Calculated properties

With r2SCAN meta-GGA, we obtain for GaRhFeTi (space group F-43m) a Pugh ratio (K/G) of 1.61, a longitudinal elastic wave velocity (vl) of 6.20 km/s, a transverse speed of sound of 3.61 km/s, a mean sound speed of 4.01 km/s, a Debye temperature (ΘD) of 506 K and a κ_min of 1.3 W/(m K).
Calculations on Pu2YLi3S6 (space group C2/m) with HSE06 hybrid DFT yield a calculated electronic band gap of 2.42 eV.
With r2SCAN meta-GGA, we obtain for PdCo2La4 (space group I-42d) an optical reflectivity R at 450 nm of 57 %, an optical reflectivity R at 550 nm of 61 %, an optical reflectivity R at 633 nm of 61 % and an optical reflectivity R at 650 nm of 62 %.
Calculations on SnK2Cl2F4 (space group I4/mmm) with r2SCAN meta-GGA yield a band-gap shift per unit pressure of 51.7 meV/GPa, a calculated derivative of the band gap with respect to ln V of -0.97 eV, a calculated direct band gap deformation potential ∂Eg,dir/∂ln V of -1.22 eV and an inverse volume compressibility of 18.7 GPa.